Compound; Symmetry; Case; observed; Theory; Remark; Result
disilicon dinitride oxide; Cmc2₁; sinoite structure, axes c < b < a, in tension along [001], other stresses relaxed; -; HSE06 on r²SCAN geometries; on a coarse k-mesh that may miss the band edges; band-gap energy at the highest point of the r2SCAN stress–strain curve 3.46 eV
zinc monoxide; P6₃mc; wurtzite structure, in uniaxial strain normal to (10-10), lateral lattice held; -; HSE06 on r²SCAN geometries; on a coarse k-mesh that may miss the band edges; band-gap energy at the highest point of the r2SCAN stress–strain curve 1.89 eV
titanium(IV) oxide; I4₁/amd; anatase structure; TiO2 (phase not stated): band gap 3.2 eV (pure); r2SCAN; on a k-mesh that may miss the band edges; computed band gap 2.56 eV
chromium disilicide; P6₂22; C40 structure, in tension along [2-1-10], other stresses relaxed; -; HSE06 on r²SCAN geometries; on a coarse k-mesh that may miss the band edges; band-gap energy at the highest point of the r2SCAN stress–strain curve 0.63 eV
MgF2; P42/mnm; rutile-type structure, in tension along [001], other stresses relaxed; -; r2SCAN; "on a k-mesh that may miss the band edges; past the first instability in r2SCAN"; "computed Eg at 35% strain in tension 6.38 eV; computed Eg at 37.5% strain in tension 6.26 eV; computed Eg at 40% strain in tension 6.16 eV"
BAs; F-43m; in shear on (001) along [110], other stresses relaxed; -; HSE06 on r²SCAN geometries; on a coarse k-mesh that may miss the band edges; band-gap energy at the highest point of the r2SCAN stress–strain curve 0.07 eV
gallium sesquioxide; C2/m; β-gallia-type structure, axes b < c < a, β = 104°, in compression along [001], other stresses relaxed; -; r2SCAN; "on a k-mesh that may miss the band edges; past the first instability in r2SCAN"; "computed E_gap (compressive strain = 24%) 0.37 eV; computed E_gap (compressive strain = 24.2%) 0.32 eV; computed E_gap (compressive strain = 24.5%) 0.25 eV; computed E_gap (compressive strain = 25%) 0.14 eV; computed E_gap (compressive strain = 25.5%) 0.00 eV; computed E_gap (compressive strain = 26%) 0.00 eV"
germanium(II) telluride; R3m; mode I cleavage on (0001), polar rhombohedral structure, cut between atomic planes 2.24 Å apart, with Ge outermost on one side and Te on the other; -; r2SCAN; on a k-mesh that may miss the band edges; "computed Eg (rigid opening δ = 1.05 Å) 0.48 eV; computed Eg (rigid opening δ = 1.4 Å) 0.35 eV; computed Eg (rigid opening δ = 1.9 Å) 0.22 eV; computed Eg (rigid opening δ = 2.6 Å) 0.07 eV; computed Eg (rigid opening δ = 3.6 Å) 0.00 eV"
beryllium monoxide; P6₃mc; mode I cleavage on (0001), wurtzite structure, cut between atomic planes 1.65 Å apart, with Be outermost on one side and O on the other; -; r2SCAN; on a k-mesh that may miss the band edges; "computed Eg (rigid opening δ = 1.4 Å) 0.68 eV; computed Eg (rigid opening δ = 1.9 Å) 0.00 eV; computed Eg (rigid opening δ = 2.6 Å) 0.00 eV; computed Eg (rigid opening δ = 3.6 Å) 0.00 eV"
La2O3; P-3m1; A-type structure, in tension along [2-1-10], other stresses relaxed; -; HSE06 on r²SCAN geometries; "past the first instability in r2SCAN; on a coarse k-mesh that may miss the band edges"; band-gap energy at the highest point of the r2SCAN stress–strain curve 4.57 eV
KTaO3; Pm-3m; cubic perovskite structure, in tension along [100], other stresses relaxed; -; HSE06 on r²SCAN geometries; "past the first instability in r2SCAN; on a coarse k-mesh that may miss the band edges"; band-gap energy at the highest point of the r2SCAN stress–strain curve 2.52 eV
cadmium monosulfide; F4̄3m; in tension along [100], other stresses relaxed; -; HSE06 on r²SCAN geometries; "past the first instability in r2SCAN; on a coarse k-mesh that may miss the band edges"; band-gap energy at the highest point of the r2SCAN stress–strain curve 0.00 eV
zinc monoselenide; F4̄3m; in tension along [111], other stresses relaxed; -; r2SCAN; on a coarse k-mesh that may miss the band edges; band-gap energy at the highest point of the r2SCAN stress–strain curve 1.07 eV
indium monophosphide; F4̄3m; cleavage along a (110) plane decorated with H interstitials, 2.03 H per nm² or 1 per 2 primitive cells of the plane, neutral cell, cut between atomic planes 2.09 Å apart, with In and P outermost on both sides; -; r2SCAN; on a k-mesh that may miss the band edges; computed bandgap after rigid cleavage with the two halves far apart 0.00 eV
MoS2; P63/mmc; 2H polytype, in shear on (10-10) along [-12-10], other stresses relaxed; -; HSE06 on r²SCAN+rVV10 geometries; "past the first instability in r2SCAN+rVV10; on a coarse k-mesh that may miss the band edges"; band gap at r2SCAN+rVV10's highest stress 1.15 eV
indium mononitride; P6₃mc; wurtzite structure, in tension along [10-10], other stresses relaxed; -; HSE06 on r²SCAN geometries; on a coarse k-mesh that may miss the band edges; band-gap energy at the highest point of the r2SCAN stress–strain curve 0.12 eV